First-principles data

With MACE-MPA-0+D3(BJ) (machine-learned potential), we obtain for BST50 (Fm-3m) ((001)-plane biaxial strain: +3%) an atomic volume of 13.0 Å^3/atom.

Calculations on L12 TiNi3 with PET-OMat-S (machine-learned potential) yield a G_VRH of 92.43 GPa, an isotropic Young's modulus in the Voigt–Reuss–Hill (VRH) scheme of 239.2 GPa, a c11 of 277.6 GPa, a c12 of 151.8 GPa, a c44 of 119.7 GPa and a VRH Poisson's ratio of 0.294.

With DFT-LDA, we obtain for CdZnSSe (P3m1) (uniaxial strain ∥ [0001]: -3.6%) a lattice parameter along the a axis of 4.048 angstrom, a c lattice constant of 19.07 angstrom, a crystal density of 5.316 g/cc, a mean distance to the closest neighbouring atom of 2.389 angstrom, a d_min(Zn–first shell) of 2.278 angstrom and a longest Zn bond length in the first coordination shell of 2.440 angstrom.

Calculations on NaAs (P4/mmm) with optB88-vdW yield an atomic volume of 20.8 Å^3/atom.